DFT results

formula	case	method	remark	thermochemical onset at 0 K [eV]
gas-phase dissociative electron attachment e⁻ + InMe3(OH2) → InMe2(OH2)⁻ (as loosely held pieces) + CH3	-	PBE0-D3(BJ)//ωB97X-D3(BJ)	not checked against measurements	1.36
electron-attachment-induced OH loss from gas-phase MnO(OH) giving MnO⁻	-	CCSD(T)//ωB97X-D3(BJ)	not checked against measurements; spin-contaminated	2.37
gas-phase dissociative ionization e⁻ + TiEtCl2 → TiCl2 + C2H5⁺ + 2 e⁻	-	CCSD(T)//ωB97X-D3(BJ)	not checked against measurements	10.60
gas-phase dissociative electron attachment e⁻ + Li(allyl) → Li⁻ + allyl	-	CCSD(T)//ωB97X-D3(BJ)	not checked against measurements	1.54
the gas-phase ion-pair formation e⁻ + AlMe3(NHMe2) → AlMe3⁻ + HNMe2⁺ + e⁻	-	ωB97M-V//ωB97X-D3(BJ)	not checked against measurements	9.55
the gas-phase dissociative ionization e⁻ + SiH3(NCO) → SiH2(NCO)⁺ + H + 2 e⁻	-	ωB97M-V//ωB97X-D3(BJ)	not checked against measurements	11.37
the gas-phase ion-pair formation e⁻ + NbO(NH2)3 → Nb(NH2)3⁺ + O⁻ + e⁻	-	B2GP-PLYP-D3(BJ)//ωB97X-D3(BJ)	not checked against measurements; a structure keeps a stray imaginary mode	12.44
gas-phase ion-pair formation e⁻ + BBr3(py) → BBr3⁻ + pyridine⁺ + e⁻	py: pyridine	PBE0-D3(BJ)//ωB97X-D3(BJ)	not checked against measurements	9.26